At the PBE+D3(BJ) level, WMo2VS8 (Pmm2) shows a density of states within about 0.4 eV of the Fermi energy of 0.245 states/eV per atom. According to DFT (PBEsol), a neutral O vacancy (site 4 of 4) in BaSrTi2O6 (P4mm) (30-atom cell, from the pure elements) has a formation energy of 5.29 eV. At the SevenNet-l3i5 (machine-learned potential) level, CoAuAs<sub>2</sub> (#164) shows a ΔH<sub>f</sub> of -0.15 eV per atom. At the optB88-vdW level, ZnLaSbO(100) (#129) (6.3 Å thick) (remark: doubtful: it includes the strain energy of another functional's geometry) shows a surface formation energy of 0.96 J/m^2. At the DFT (PBEsol) level, Mg at the Al position in CsCl-type PdAl (1/16 substitution) shows a density of states within about 0.4 eV of the Fermi energy of 0.315 states/eV per atom. According to DFT (r2SCAN), the (11-20) surface of NiCu3 (R-3m) (4.9 Å film) has a density of states within about 0.2 eV of the Fermi energy of 0.688 states/eV per atom. According to DFT (PBE), a (001) film of NiSi (nickel monosilicide) (thickness: approx. 11 Å) has a density of states within about 0.2 eV of the Fermi energy of 0.416 states/eV per atom. According to DFT (r2SCAN), Ge4Bi3SbTe10 (Pm) has a ΔH<sub>f</sub> of -0.10 eV per atom. According to DFT (PBE), substitutional Si in rhombohedral antimony (1/32 substitution) has a ΔE<sub>sub</sub> of 0.69 eV. According to DFT (PBEsol), a (10-10) film of TiAgGe (~12 Å thick, indexed on the ordered crystal's axes, outermost Ag replaced by Pd) has a magnetic moment per atom of 0.13 Bohr magnetons per atom. At the DFT (r2SCAN) level, a (110) film of CsCl (cesium chloride) (thickness: approx. 8 Å) shows a valence band maximum below the vacuum level of 5.68 eV. At the MACE-MPA-0 (machine-learned potential) level, O at the N position in InBNSb (#160) (1/7 substitution) shows a ΔE<sub>sub</sub> of -2.49 eV. At the DFT (LDA) level, a sheet of TaHf<sub>2</sub>S<sub>2</sub>Se<sub>4</sub> (#8) (N = 2 layers) shows a WF of 5.35 eV. According to HSE06@PBE, the (11-20) surface of Ga3P2As (P3m1) (7.8 Å film) has an electron affinity of 3.86 eV. According to rev-vdW-DF2, a sheet of AlSe (aluminum monoselenide) (#12) (1-layer-thick film) has an electron effective mass of 0.34 m0. According to revPBE, P at the Te position (next to 1 Hf and 2 Pt) in a sheet of PtHfSe<sub>3</sub>Te (with 25% phosphorus) (remark: doubtful) has a WF of 4.96 eV.